First-principles data

Formula & Space group & Case & Theory & Volume per atom [Å3/atom] \\
\hline
Sn$_5$C$_3$Ge$_2$ & R3m, #160 & under 2.5 GPa pressure & RPBE & 21.1 \\
TiSiN & I41md & -0.8% biaxial strain in the (001) plane & MACE-MPA-0 (machine-learned potential) & 11.3 \\
RuZrSr$_2$O$_6$ & I4/m, #87 & under 3 GPa pressure & DFT (PBEsol) & 12.6 \\
NbTaN & P4/nmm, #129 & - & PET-OMAD-S (machine-learned potential) & 12.9 \\